First-principles data

When trigonal KRuIO$_6$ (#149) is calculated with r²SCAN, the electron density-of-states effective mass is 14 m_0, the effective density of states in the conduction band at 300 K is 1.3e+21 cm⁻³, the E(next same-spin CB) − E(lowest CB) is 0.10 eV, the exchange splitting between the conduction band minima of the two spin channels is 1.18 eV, the effective mass (holes) is 1.5 m_0 and the density-of-states mass m$_d$* for holes is 2.3 m_0.